When BiAu2Y2 [P4/mbm] is calculated with r2SCAN+rVV10, the occupation n_6p per Bi atom is 3.7 and the centroid of the occupied Bi 6p PDOS (EF = 0) is -2.98 eV.

We ran r²SCAN on ZnCa2F8 [P-1] and found that its principal EFG component Vzz at the Ca site is 2.03 ×10²¹ V/m², its Ca quadrupolar asymmetry parameter ηQ is 0.91, its unsigned quadrupole coupling constant (QCC) of Ca is 2.00 MHz, its highest pure quadrupole resonance frequency of calcium is 0.391 MHz, its principal EFG component Vzz at the Zn site is -5.44 ×10²¹ V/m² and its Zn quadrupolar asymmetry parameter ηQ is 0.87.

When Pt6FeTa [P4/mmm] is calculated with r²SCAN, the mean Bader basin volume V_Bader of Ta is 11.5 Å3, the mean Bader basin volume V_Bader of Fe is 9.9 Å3 and the mean Bader basin volume V_Bader of Pt is 16.6 Å3.

We ran r²SCAN on CrVAs2 [Pmc21] and found that its normalized volume derivative of the magnetic moment, (V/M)(dM/dV) is 0.95 and its incompressibility K is 94.3 GPa.